Simulation summary

crystal	symmetry	system	functional	remark	result
Ru4Pt3 (110)	No. 139	5.7 Å thick layer	PBEsol	-	average DOS within approximately ±0.2 eV of the Fermi level 1.118 states/eV per atom
ordered Ba0.5Sr0.5O	No. 123	-	PBEsol+D3	-	atomic volume 18.7 Å^3/atom
Ba3SrNb2O9	No. 164	C_O (6-fold site), 1-in-18 replacement	r²SCAN+D3(BJ)	-	energy of substitution 8.30 eV
K2Li2RhO4	No. 12	Na_Li, with 25% sodium	HSE06	doubtful	calculated maximum gap around the Fermi energy 1.647 eV